Calculated properties

crystal; system; method; remark; lowest stable charge state [e]
monoclinic HfO2; Si–Sr complex (SiHf–SrHf); hybrid DFT (HSE06); "some electrons of Si_Hf–Sr_Hf(-4) may be the host's own; shallow levels aren't counted"; -4